P63mc BeO(10-10) on Pmc21 AlInN2(110) [wurtzite (10-10)] by r²SCAN+rVV10 => work of separation per unit area 1.01 J/m^2, minimum atom–atom distance between film and substrate 1.74 Å, interfacial dipole -0.315 eV
Li$_3$P(10$\bar{1}$0)/SiO$_2$(100) (P4$_3$2$_1$2) interface by r²SCAN+rVV10 => minimum atom–atom distance between film and substrate 1.85 Å
Hf(0001) bonded to β-YF3-type YF$_3$(010) by r²SCAN+rVV10 with HSE06 band edges => n-SBH 2.94 eV
bilayer InSe by r²SCAN+rVV10 => normal interface stiffness (K$_{nn}$) 39.6 GPa/nm, shear stiffness 12.4 GPa/nm, vertical separation Δz from the lower layer's top atom to the upper layer's bottom atom 3.11 Å
BaSnO$_3$(100)/MgO(100) interface by r²SCAN+rVV10 => work of separation per unit area 2.42 J/m^2, minimum atom–atom distance between film and substrate 2.11 Å, interfacial dipole 0.515 eV
W(110) on Al-ended Ti3AlC2(0001) (312 MAX structure) by r²SCAN+rVV10 => interface separation energy 4.32 J/m^2, min(W$_{sep}$, 2γ_metal) 4.32 J/m^2, contact angle θ 84.0 °, film–substrate separation 2.20 Å
bilayer with MgAl$_2$S$_4$ on top of SnS$_2$ by r²SCAN+rVV10 => E$_{bind}$ 12.2 meV/Å^2, interfacial distance 3.49 Å, interfacial dipole -0.0489 eV
HgI$_2$(001) covered by NaF(100) by r²SCAN+rVV10 with HSE06 band edges => valence-band offset (film minus the substrate) -2.36 eV, conduction-band offset (film minus the substrate) 4.70 eV
MgBe$_2$N$_2$(0001) covered by Na$_3$As(0001) by r²SCAN+rVV10 with HSE06 band edges => valence-band offset (film minus the substrate) 1.89 eV, conduction-band offset (film minus the substrate) -2.82 eV
Fm-3m Mg2Si(110) on C2/c SrAl4O7(001) by r²SCAN+rVV10 => work of separation per unit area 1.56 J/m^2, minimum atom–atom distance between film and substrate 2.00 Å, interfacial dipole 0.987 eV
tetragonal Ba$_4$PbTi$_2$SnO$_{12}$ (P4/mmm) by HSE06 => calculated E$_g$ 2.93 eV
MgSe(100)/AlGaAs$_2$(100) [zincblende (110)] interface by r²SCAN+rVV10 => work of separation per unit area 0.728 J/m^2, minimum atom–atom distance between film and substrate 2.60 Å, interfacial dipole -1.51 eV